1. PbSrTa2O6 (P4/mmm), +0.75% biaxial strain in the (110) plane: DFT-r2SCAN density of states within about 0.2 eV of the Fermi energy 0.364 states/eV per atom, E_strained − E_unstrained 1.199 meV per atom, average of the two in-plane principal stresses (tension taken as positive) 1.907 GPa
2. AlAgOSe (Pmm2), under 2 GPa: PBE+D3(BJ) (remark: doubtful) density of states within about 0.2 eV of the Fermi energy 0.308 states/eV per atom
3. TiTa2C3 (P-3m1), biaxial ε_∥ = -2.25%, (11-20) plane: DFT-r2SCAN (remark: doubtful: the average over energy may be far from the value at the Fermi level itself, and can even change the other way) density of states within about 0.2 eV of the Fermi energy 0.298 states/eV per atom
4. LuLi2 (Fd-3m): WC density of states within about 0.2 eV of the Fermi energy 0.809 states/eV per atom, polycrystalline shear modulus in the Voigt-Reuss-Hill approximation 14.51 GPa, Hill Young's modulus E_H 37.34 GPa, C11 48.99 GPa, C12 19.22 GPa, C44 14.27 GPa
5. NbTiN2 (P4/mmm), uniaxial strain ε = -0.5% along [001]: DFT (LDA) density of states within about 0.2 eV of the Fermi energy 0.421 states/eV per atom, Fermi velocity averaged over the Fermi surface 8.525 10⁵ m/s, E_strained − E_unstrained 0.641 meV per atom, longitudinal stress in uniaxial tension (+) or compression (−) -3.722 GPa
6. GaCuRe2 (P4/mmm): DFT-r2SCAN density of states within about 0.2 eV of the Fermi energy 0.688 states/eV per atom, Fermi velocity averaged over the Fermi surface 4.978 10⁵ m/s
7. Pb3SnGe4 (Pmm2): DFT-PBE density of states within about 0.2 eV of the Fermi energy 0.149 states/eV per atom
8. L11 CuPt (R-3m): DFT-PBE (remark: doubtful) density of states within about 0.2 eV of the Fermi energy 0.434 states/eV per atom